First-principles data

DFT-r2SCAN gives Li₈TiO₆ (P6₃cm) a formation energy relative to the convex hull of 9 meV per atom, a cohesive energy (E_coh) of 4.63 eV atom⁻¹ and a density ρ of 2.34 g/cm^3.
DFT-r2SCAN gives Sc8CO4N3 (R-3m) a C-site Vzz of 0.19 ×10²¹ V/m², a C quadrupolar asymmetry parameter ηQ of 0.00, a N-site Vzz of 0.56 ×10²¹ V/m², a N quadrupolar asymmetry parameter ηQ of 0.76, a size of the N NMR quadrupolar coupling CQ of 0.279 MHz and a highest N NQR frequency of 0.262 MHz.
DFT-r2SCAN predicts that Y₃PdAl₃Ge₂ (P-62m) has a formation energy from the elements of -0.9 eV atom⁻¹.
DFT-r2SCAN predicts that ordered Ba₀.₅Sr₀.₅Si₂ (Pnma) has an electron DOS effective mass of 0.98 m_0, a Nc at room temperature of 2.4e+19 per cm³, an energy separation between the two lowest conduction bands of 0.00 eV, a mh of 0.83 m_0, a hole density-of-states effective mass of 1.2 m_0 and an effective density of states for holes at room temperature of 3.3e+19 per cm³.